DFT results

compound  symmetry  case  functional  remark  result
Si2N2O  Cmc21  Bi on Si's site, charge 0, spin 1/2, about C1 symmetry  r2SCAN on HSE06 geometries  -  net spin on all the Bi atoms 0.22 electrons; net spin on all the N atoms 0.46 electrons; net spin on all the O atoms 0.30 electrons; net spin on all the Si atoms 0.02 electrons
cubic nickel silicide Ni3Si  #221  Ir substitutional on Ni, chemical-potential range limited by precipitation of the pure elements or by vacancies forming spontaneously, without other compounds as competing phases  PBEsol on r2SCAN geometries  not checked against measurements  solution energy (Ni-rich, Ir from bulk Ir) 0.51 eV; solution energy (Si-rich, Ir from bulk Ir) -0.20 eV
amorphous indium zinc oxide with an atomic In:Zn ratio of 2:1  -  In atom (bonded to 5 O; to 6 O without the defect; 3.43 Å from the defect) at an O vacancy (charge 0; the missing O was bonded to 3 In; nearest metals In at 1.9 Å, In at 2.0 Å, In at 2.5 Å, Zn at 3.0 Å and Zn at 3.1 Å)  LAK on r2SCAN geometries  such values missed their lab check, which had only other elements; a learned potential made the glass  quadrupole coupling C_Q of ¹¹⁵In 231 MHz
As DB (AsGaIn back-bonded) near Al2O3/In0.5Ga0.5As(001) with As termination  -  1.4 Å into the In0.5Ga0.5As from interface 2, the lower As-terminated (001) face of In0.5Ga0.5As against Al2O3, total charge 0, reaction: among the atoms of As-H + HCl, a step that breaks As-H, As-H and Ga-As and forms As-As and H-H  r2SCAN+rVV10 + transition-state theory with a kT/h prefactor  one path at one site in one model; a more direct path may be much lower; not checked against measurements  log10 of the zero-point-corrected forward rate per second (at 125 °C) -7.8; log10 of the zero-point-corrected forward rate per second (at 400 °C) 0.9; log10 of the zero-point-corrected reverse rate per second (at 125 °C) 4.0; log10 of the zero-point-corrected reverse rate per second (at 400 °C) 7.9
the aqueous cleavage of the B-O bond of B(OH)2-OSi(OH)3 (a cluster model of borosilicate glass) by OH⁻  -  6 further explicit waters, etchant at 1 mol/L, associative path  ωB97M-V/SMD//B3LYP-D4  this method missed its lab check  electronic energy of the reactant complex relative to the separated reactants -97.6 kJ/mol; electronic energy of the first transition state relative to the separated reactants (B-O forms) -74.9 kJ/mol; electronic energy of the first intermediate relative to the separated reactants (adduct) -79.2 kJ/mol; electronic energy of the second transition state relative to the separated reactants (2 H transfers) -63.7 kJ/mol; electronic energy of the second intermediate relative to the separated reactants (adduct) -121.2 kJ/mol; electronic energy of the third transition state relative to the separated reactants (B-O breaks) -79.8 kJ/mol
fluorinated anatase TiO2(101), with 10.3 F per nm²  -  ligand transfer F* + AlCl(CH3)2 → CH3* + AlFCl(CH3), which hands CH3 to a top Ti atom (originally bonded to 4 O and 2 F), 1.16 nm² cell  r2SCAN+rVV10  not checked against measurements  reaction energy (from the separated reactants to the separated products) -0.01 eV; reaction energy (from the separated reactants to the adsorbed products, before desorption) -0.82 eV; desorption energy of the gaseous product 0.82 eV
Ru-site Ge in amorphous Ru46W28N26  -  mean across local environments, one per site  PBEsol on r2SCAN geometries  not checked against measurements; a learned potential made the glass; only 2 sites gave a value  substitution energy (against bulk Ge and bulk Ru) -0.21 eV
orthorhombic molybdenum carbide Mo2C  #60  Ge substitutional on C  optB86b-vdW on r2SCAN geometries  not checked against measurements  solution energy (against bulk Ge and diamond) 4.28 eV